| compound | symmetry | system | method | remark | result |
|---|---|---|---|---|---|
| B31 NiSi | - | +2.25% uniaxial strain along [010] | DFT-PBEsol | - | total EPC strength λ 0.186; electron mean free path at 300 K 17.14 nm |
| PtRh3 | Cmmm | - | DFT (LDA) | - | average volume per atom 13.7 Å³/atom |
| BeZn3Te4 | R3m | - | hybrid DFT (HSE06) | without LO-TO splitting | highest Γ-point phonon frequency 473 1/cm |
| CaAuMnSi2 | I-4m2 | - | DFT-PBEsol | - | elastic stiffness c13 68.45 GPa; elastic stiffness c33 181.1 GPa; elastic stiffness c44 56.90 GPa; largest single-site spin moment (m_max) 2.995 μB; Poisson's ratio νH in the Hill approximation 0.270; polycrystalline longitudinal sound velocity 4.965 km s⁻¹ |
| CdZn3Se3Te | Cm | -3% uniaxial strain along [001] | DFT-PBEsol | - | calculated energy band gap 0.42 eV |
| TaMn4Ru | F-43m | -2% biaxial strain in the (111) plane | MACE-MPA-0 (machine-learned potential) | without LO-TO splitting | highest Γ-point phonon frequency 177 1/cm |
| Mg2Te3O | P2_1 | - | DFT-PBEsol | - | average volume per atom 25.9 Å³/atom |
| Nb2V4N3 | C2 | - | DFT (LDA) | doubtful: it includes the strain energy of another functional's geometry | mixing energy relative to Nb2N and V2N in the P-31m structure 62.88 meV per atom |
| AsSCl | P63mc | - | PET-MAD-S 1.6+D3(BJ) (machine-learned potential) | without LO-TO splitting | highest Γ-point phonon frequency 346 1/cm |
| ScInTe3 | Cmc21 | - | HSE06+D3(BJ) | - | calculated energy band gap 1.00 eV |
| Ba2AgAuSb2 | Pc | +0.5% uniaxial strain along [100] | DFT (r2SCAN) | - | d_max from Sb to its first coordination shell 2.783 Å; average transverse strain -0.138 % |
| ScGaAl2N4 | Cmmm | +2% biaxial strain in the (100) plane | DFT-PBEsol | - | calculated minimum direct energy gap 2.198 eV |
| CsRb2InI6 | R3 | on the lattice of CsRb2YI6 | DD-RSH-CAM | - | calculated minimum direct energy gap 4.354 eV |
| Rh2CuGa | Fm-3m | on the lattice of Rh2CuSn | hybrid DFT (HSE06) | - | calculated energy band gap 0.00 eV |
| LuAgSe2 | P2/m | - | vdW-DF2 | - | hole conductivity effective mass (directional harmonic mean) 0.298 m₀ |
| Mn2CoSn | F-43m | +2% biaxial strain in the (111) plane, other dimensions held | DFT (r2SCAN) | - | density of electronic states g(E) within roughly 0.2 eV on either side of the Fermi level 0.179 states/eV per atom; mean Fermi velocity ⟨vF⟩ 9.373 10⁵ m/s; elastic strain energy 11.26 meV per atom; mean in-plane normal stress in the tension-positive convention 5.816 GPa |